Computed values

Calculations on CdSn4Te in P-3m1 with DFT (PBEsol) yield a ρ_calc of 5.66 g cm⁻³, an energy relative to competing phases of 118 meV/atom and a Fermi-level density of states of 0.23 per eV per atom. Calculations on Li6MgZnP in P3m1, No. 156 with DFT (r2SCAN) yield a ρ_calc of 1.93 g cm⁻³, an energy relative to competing phases of 71 meV/atom, a cohesive energy of the solid of 2.12 eV atom⁻¹ and a Fermi-level density of states of 0.20 per eV per atom. With hybrid DFT (HSE06), we obtain for Ac2Se3 in I-42d a ρ_calc of 7.44 g cm⁻³ and an energy relative to competing phases of -101 meV/atom. Calculations on TaMnSb in P4/nmm with DFT (r2SCAN) yield a ρ_calc of 10.15 g cm⁻³, an energy relative to competing phases of 32 meV/atom, a cohesive energy of the solid of 4.74 eV atom⁻¹ and a Fermi-level density of states of 0.65 per eV per atom. With DFT (r2SCAN), we obtain for 2Ha-TaSe2 a ρ_calc of 8.01 g cm⁻³ and an energy relative to competing phases of -83 meV/atom. Experiment gives TaSe2 (P63/mmc) a density of 8.66 g/cm³ (2H). Calculations on CoGeTeO6 in P-42_1m, No. 113 with r2SCAN+U yield a ρ_calc of 6.23 g cm⁻³ and a Fermi-level density of states of 0.058 per eV per atom. With DFT (r2SCAN), we obtain for B2TeO6 in R-3 a ρ_calc of 3.89 g cm⁻³, an energy relative to competing phases of 35 meV/atom and a cohesive energy of the solid of 5.31 eV atom⁻¹. With DFT (r2SCAN), we obtain for Ti4C3As2 in R-3m, No. 166 a ρ_calc of 4.96 g cm⁻³, an energy relative to competing phases of 69 meV/atom, a cohesive energy of the solid of 6.10 eV atom⁻¹ and a Fermi-level density of states of 0.18 per eV per atom. Calculations on LaCoSi in P2_13, No. 198 with DFT (r2SCAN) yield a ρ_calc of 6.33 g cm⁻³, an energy relative to competing phases of 53 meV/atom, a cohesive energy of the solid of 5.03 eV atom⁻¹ and a Fermi-level density of states of 0.40 per eV per atom. Calculations on Ba2ZrSi2 in Ibam, No. 72 with r2SCAN+rVV10 yield a ρ_calc of 4.14 g cm⁻³, a cohesive energy of the solid of 4.48 eV atom⁻¹ and a Fermi-level density of states of 0.063 per eV per atom. Calculations on Co3NiSi8 in Pm-3m, No. 221 with DFT (r2SCAN) yield a ρ_calc of 5.06 g cm⁻³, an energy relative to competing phases of -10 meV/atom, a cohesive energy of the solid of 5.10 eV atom⁻¹ and a Fermi-level density of states of 0.26 per eV per atom. With DFT (r2SCAN), we obtain for Ni4Hg2Ga3 in I4/mmm, No. 139 a ρ_calc of 11.26 g cm⁻³, an energy relative to competing phases of 115 meV/atom, a cohesive energy of the solid of 3.30 eV atom⁻¹ and a Fermi-level density of states of 0.38 per eV per atom. With r2SCANh, we obtain for NaBe7Ge7PN16 in P1 a ρ_calc of 4.71 g cm⁻³ and an energy relative to competing phases of 91 meV/atom. With r2SCAN+rVV10, we obtain for Rh2SnTe in P2_1/m, No. 11 a ρ_calc of 10.07 g cm⁻³, an energy relative to competing phases of 32 meV/atom, a cohesive energy of the solid of 4.86 eV atom⁻¹ and a Fermi-level density of states of 0.37 per eV per atom. Calculations on CsLuHf2O6 in P-31m, No. 162 with DFT (r2SCAN) yield a ρ_calc of 6.34 g cm⁻³, an energy relative to competing phases of 84 meV/atom and a cohesive energy of the solid of 6.89 eV atom⁻¹. Calculations on Co3CuGa4 in P4/mmm, No. 123 with r2SCAN+rVV10 yield a ρ_calc of 9.06 g cm⁻³, an energy relative to competing phases of 41 meV/atom, a cohesive energy of the solid of 4.06 eV atom⁻¹ and a Fermi-level density of states of 0.30 per eV per atom. With r2SCAN+rVV10, we obtain for NaSc6RuI12 in P1 a ρ_calc of 4.77 g cm⁻³, an energy relative to competing phases of 32 meV/atom and a cohesive energy of the solid of 3.80 eV atom⁻¹. Calculations on low-pressure Mg3BN3 with DFT (r2SCAN) yield a ρ_calc of 2.41 g cm⁻³, an energy relative to competing phases of 16 meV/atom and a cohesive energy of the solid of 4.71 eV atom⁻¹. In experiments on it, the density is 2.4 g/cm³ (hexagonal, Mg3BN3(I), low-pressure phase, calculated from lattice parameters). Calculations on Zr6AlGe in Fm-3m, No. 225 with DFT (r2SCAN) yield a ρ_calc of 6.51 g cm⁻³, an energy relative to competing phases of 110 meV/atom, a cohesive energy of the solid of 5.55 eV atom⁻¹ and a Fermi-level density of states of 0.66 per eV per atom. Calculations on SmPtGe in I4_1md, No. 109 with DFT (PBEsol) yield a ρ_calc of 10.97 g cm⁻³ and a Fermi-level density of states of 0.64 per eV per atom. With DFT (r2SCAN), we obtain for V13In2 in P4/mmm a ρ_calc of 6.52 g cm⁻³, a cohesive energy of the solid of 4.38 eV atom⁻¹ and a Fermi-level density of states of 0.98 per eV per atom. Calculations on Sc2MoO6 in P4_2/mnm, No. 136 with DFT (r2SCAN) yield a ρ_calc of 4.45 g cm⁻³, an energy relative to competing phases of 50 meV/atom and a cohesive energy of the solid of 6.47 eV atom⁻¹. Calculations on Au3WSbTe3 in R3m, No. 160 with r2SCAN+rVV10 yield a ρ_calc of 9.17 g cm⁻³ and a cohesive energy of the solid of 3.68 eV atom⁻¹. Calculations on MgZnO2 in I-42d, No. 122 with DFT (r2SCAN) yield a ρ_calc of 4.28 g cm⁻³, an energy relative to competing phases of 69 meV/atom and a cohesive energy of the solid of 4.44 eV atom⁻¹.